First-principles data

Calculations on an intermediate of the gas-phase ligand exchange Pt(CH2CHCH2)2 + Si2H6 → PtH(CH2CHCH2) + CH2CHCH2SiH2SiH3 (singlet, whose only reacting bonds are the old Pt-C and the new Pt-H) with ωB97X-D3(BJ) yield a Pt–C distance (bond broken in the reaction) of 2.17 Å, a Mayer bond order (MBO) of the Pt–C bond cleaved during the reaction of 1.52, a Si–H distance (bond broken in the reaction) of 2.49 Å, a Mayer bond order (MBO) of the Si–H bond cleaved during the reaction of 0.13, a Pt-H bond distance (bond that forms during the reaction) of 1.58 Å and a Pt-H MBO (bond formed on reaction) of 0.79. With ωB97X-D3(BJ), we obtain for the gas-phase ligand exchange PtH(CH3)2Cp + SiH4 → PtH2(CH3)Cp + SiH3CH3 a first reactant's reacting Pt–C bond length of 2.05 Å, a MBO(Pt–C) for the reacting bond in the first reactant of 0.91, a q_Hirshfeld(Pt) in the first reactant of 0.42 e, a d(Si–H) of the reacting bond in the second reactant of 1.48 Å, a Mayer bond index for the Si-H bond that reacts in the second reactant of 0.96 and a Hirshfeld charge on Si in the second reactant of 0.29 e. Calculations on the transition state of the gas-phase ligand exchange PtH2(MeCp)(CH3) + AlH3 → PtH3(MeCp) + AlH2(CH3) (singlet channel, step 2 out of 2) with ωB97X-D3(BJ) yield a Pt–C distance (bond broken in the reaction) of 2.35 Å, a Mayer bond order (MBO) of the Pt–C bond cleaved during the reaction of 0.31, an Al–H distance (bond broken in the reaction) of 2.13 Å, a Mayer bond order (MBO) of the Al–H bond cleaved during the reaction of 0.15, a Pt-H bond distance (bond that forms during the reaction) of 1.57 Å and a Pt-H MBO (bond formed on reaction) of 0.74. With ωB97X-D3(BJ), we obtain for the gas-phase protolysis PtH2(CH3)Cp + H2 → PtH3Cp + CH4 a first reactant's reacting Pt–C bond length of 2.06 Å, a MBO(Pt–C) for the reacting bond in the first reactant of 0.91, a q_Hirshfeld(Pt) in the first reactant of 0.34 e, a length of the reacting H–H bond in the second reactant of 0.76 Å and a MBO(H–H) for the reacting bond in the second reactant of 1.00. With ωB97X-D3(BJ), we obtain for the gas-phase insertion Pt(CH3)3Cp + SiHCl → Pt(SiHClCH3)(CH3)2Cp a first reactant's reacting Pt–C bond length of 2.05 Å, a MBO(Pt–C) for the reacting bond in the first reactant of 0.94 and a q_Hirshfeld(Pt) in the first reactant of 0.49 e. Calculations on the product complex of the gas-phase protolysis Pt(CH2CHCH2)2 + CH3SH → Pt(CH2CHCH2)(CH3S) + CH3CHCH2 (singlet) with ωB97X-D3(BJ) yield a Pt–C distance (bond broken in the reaction) of 2.18 Å, a Mayer bond order (MBO) of the Pt–C bond cleaved during the reaction of 1.09, a H–S distance (bond broken in the reaction) of 3.08 Å, a Mayer bond order (MBO) of the H–S bond cleaved during the reaction of 0.00, a Pt-S bond distance (bond that forms during the reaction) of 2.30 Å and a Pt-S MBO (bond formed on reaction) of 0.92.